Simulation summary

Within PET-MAD-S 1.6 (machine-learned potential), B_C (site 1 of 2) in monoclinic Si3CGe2 (space group Cm, no. 8) (1-in-6 replacement) is found to have a substitutional energy of -0.6 eV. Cl_S in hexagonal NbMoS2Se2 (space group P-6m2, no. 187) (1-in-8 replacement) was studied in PET-OMat-S (machine-learned potential) (remark: doubtful: it includes the strain energy of another functional's geometry), where its substitutional energy equals -0.9 eV.